Task: estimate the SevenNet-l3i5 (machine-learned potential) result for CoNi2Sn2S2 [C2/m, #12].
Answer: G_Hill 25.35 GPa, Hill Young's modulus EH 68.05 GPa, largest normal-mode wavenumber at the simulation cell's Brillouin-zone center 358.3 cm^-1, mixing enthalpy with respect to R-3m Ni3Sn2S2 and R-3m Co3Sn2S2 8.036 meV per atom, VRH Poisson's ratio 0.342 and polycrystalline longitudinal elastic wave velocity vl 3.915 km s⁻¹

Task: estimate the MACE-MPA-0 (machine-learned potential) result for SrCaZr2Nb4O16 [C2, #5].
Answer: G_Hill 47.20 GPa, Hill Young's modulus EH 126.6 GPa, largest normal-mode wavenumber at the simulation cell's Brillouin-zone center 776.8 cm^-1 and mixing enthalpy with respect to C2 CaZrNb2O8 and C2 SrZrNb2O8 1.398 meV per atom

Task: estimate the MACE-MPA-0 (machine-learned potential) result for HfZrN2 [P4/mmm, #123].
Answer: G_Hill 124.4 GPa, Hill Young's modulus EH 322.9 GPa, elastic stiffness c11 418.9 GPa, elastic stiffness c12 224.9 GPa, elastic stiffness c13 151.0 GPa and elastic stiffness c33 507.9 GPa

Task: estimate the PET-OMat-S (machine-learned potential) result for YAl3N4 [Cmmm, #65].
Answer: G_Hill 134.3 GPa, Hill Young's modulus EH 329.8 GPa, VRH Poisson's ratio 0.228, polycrystalline longitudinal elastic wave velocity vl 9.065 km s⁻¹, isotropic aggregate VS 5.379 km s⁻¹ and Debye temperature derived from elastic moduli 820.3 K

Q: What does PET-OMAD-S (machine-learned potential) give for Ti3Ta2Nb3C4 [P3m1, #156]?
A: The G_Hill is 82.44 GPa, the Hill Young's modulus EH is 214.1 GPa, the elastic stiffness c11 is 361.0 GPa, the elastic stiffness c12 is 91.00 GPa, the elastic stiffness c13 is 95.93 GPa and the elastic stiffness c33 is 310.5 GPa.

Task: estimate the PET-OMAD-S (machine-learned potential) result for Ta3Nb3P4N2 [C2, #5].
Answer: G_Hill 111.1 GPa, Hill Young's modulus EH 285.5 GPa, largest normal-mode wavenumber at the simulation cell's Brillouin-zone center 477.2 cm^-1, mixing enthalpy with respect to C2 TaNbP2 and C2 TaNbN2 242.2 meV per atom, VRH Poisson's ratio 0.285 and polycrystalline longitudinal elastic wave velocity vl 6.193 km s⁻¹

Q: What does MACE-MPA-0 (machine-learned potential) give for Ni2Cu3 [C2/m, #12]?
A: The G_Hill is 61.69 GPa, the Hill Young's modulus EH is 163.0 GPa, the VRH Poisson's ratio is 0.321, the polycrystalline longitudinal elastic wave velocity vl is 5.132 km s⁻¹, the isotropic aggregate VS is 2.634 km s⁻¹ and the Debye temperature derived from elastic moduli is 389.1 K.

Task: estimate the SevenNet-l3i5 (machine-learned potential) result for TiIrO4 [P21/c].
Answer: G_Hill 75.77 GPa and Hill Young's modulus EH 205.1 GPa

Q: What does PET-OMat-S (machine-learned potential) give for Al2InGaSb4 [P-42m, #111]?
A: The G_Hill is 25.16 GPa, the Hill Young's modulus EH is 63.74 GPa, the largest normal-mode wavenumber at the simulation cell's Brillouin-zone center is 305.2 cm^-1, the mixing enthalpy with respect to P-43m Al3InSb4 and P-43m InGa3Sb4 is 1.349 meV per atom, the VRH Poisson's ratio is 0.267 and the calculated Vickers hardness (empirical relation) is 3.800 GPa.

Q: What does DFT (PBEsol) give for MgCd3O4 [Pm-3m, #221]?
A: The G_Hill is 58.22 GPa, the Hill Young's modulus EH is 154.4 GPa, the VRH Poisson's ratio is 0.326, the polycrystalline longitudinal elastic wave velocity vl is 5.626 km s⁻¹, the isotropic aggregate VS is 2.856 km s⁻¹ and the Debye temperature derived from elastic moduli is 412.0 K.

Task: estimate the PET-OMAD-S (machine-learned potential) result for TaNb3C2N2 [I4/mmm, #139].
Answer: G_Hill 156.6 GPa, Hill Young's modulus EH 401.1 GPa, largest normal-mode wavenumber at the simulation cell's Brillouin-zone center 598.4 cm^-1, mixing enthalpy with respect to P4/mmm Nb2CN and P4/mmm Ta2CN 0.783 meV per atom, VRH Poisson's ratio 0.280 and polycrystalline longitudinal elastic wave velocity vl 7.201 km s⁻¹

Task: estimate the SevenNet-l3i5 (machine-learned potential) result for In5AlGa2P3Sb5 [Pm].
Answer: G_Hill 19.50 GPa, Hill Young's modulus EH 50.99 GPa, largest normal-mode wavenumber at the simulation cell's Brillouin-zone center 368.7 cm^-1, mixing enthalpy with respect to Pm In5Ga3P3Sb5 and Pm In5Al3P3Sb5 -2.913 meV per atom, VRH Poisson's ratio 0.307 and calculated Vickers hardness (empirical relation) 2.944 GPa

Task: estimate the SevenNet-0 (machine-learned potential) result for RbAlO2 [Pna21].
Answer: G_Hill 30.99 GPa and Hill Young's modulus EH 78.92 GPa

Q: What does PET-OMAD-S+D3(BJ) (machine-learned potential) give for CsK3Se5S [P1, #1]?
A: The G_Hill is 12.43 GPa, the Hill Young's modulus EH is 31.56 GPa, the largest normal-mode wavenumber at the simulation cell's Brillouin-zone center is 340.1 cm^-1, the mixing enthalpy with respect to Cm CsK3Se6 and Cm CsK3S6 is -1.189 meV per atom, the VRH Poisson's ratio is 0.270 and the polycrystalline longitudinal elastic wave velocity vl is 3.132 km s⁻¹.

Q: What does PET-OMAD-S (machine-learned potential) give for TaNb3As2P2 [Cm]?
A: The G_Hill is 88.25 GPa, the Hill Young's modulus EH is 226.1 GPa and the VRH Poisson's ratio is 0.281.

Q: What does MACE-MPA-0+D3(BJ) (machine-learned potential) give for Ti2Sn3S10 [C2/m]?
A: The G_Hill is 26.67 GPa and the Hill Young's modulus EH is 67.43 GPa.